{"formula": "the gas-phase dissociation GeCl2(OH)2⁻ → GeCl(OH)2⁻ + Cl", "xc": "ωB97M-V//ωB97X-D3(BJ)", "remark": "not checked against measurements", "ΔE_diss(0 K) [eV]": 2.21}